First-principles data

According to GGA-PBE, NiIrGeSi [No. 25] has a volume of 13.5 Å3/atom. At the GGA-PBE level, GeC2Si7 [No. 8] shows a mean bond length at the Ge site for 4-fold coordination of 2.349 Å and a mean bond length at the C site for 4-fold coordination of 1.984 Å. At the HSE level, a neutral nitrogen-on-phosphorus antisite defect (site 1 of 3) in Al3NP2 [No. 21] (supercell of 24 atoms) shows a calculated largest E_g near the Fermi energy of 0.766 eV and a calculated ε(lowest unoccupied) − ε(highest occupied) of 0.766 eV. According to HSE, a neutral vacancy on the oxygen sublattice (4-fold site) in lanthanum yttrium oxide LaYO3 [No. 156] (supercell of 30 atoms) has a calculated largest E_g near the Fermi energy of 3.908 eV and a calculated ε(lowest unoccupied) − ε(highest occupied) of 1.313 eV.